First-principles data

With rev-vdW-DF2//r2SCAN+rVV10, we obtain for a neutral Ga atom on Si's site in 2×1-reconstructed clean Si(001) surface at −3.0% biaxial in-plane strain (2.22 nm² cell) (remark: r2SCAN+rVV10 missed its lab check; may include the trapping of the dopant's carrier) an energy change on moving the atom from the ninth to the sixth layer of -0.03 eV.